DFT results

compound; symmetry; method; result
Rb4OBrI; I4mm; SevenNet-0 (machine-learned potential); lowest zone-centre optic mode frequency (negative when imaginary) 29.54 cm-1
tetragonal intermetallic PtCu6Zn; P4/mmm; PBEsol; ΔE_f -0.1 eV atom⁻¹